First-principles data

DFT-HSE06 gives the oxygen vacancy (V_O) close to the interface of gallium-terminated GaAs(001) with Al2O3 (0.1 Å into the amorphous Al2O3 from interface 1, the upper cation-terminated (001) face of GaAs against Al2O3) (remark: one site in one model; one charge is only metastable; this method missed its lab check) a defect transition level (-1/-2) above EV of GaAs of 1.46 eV.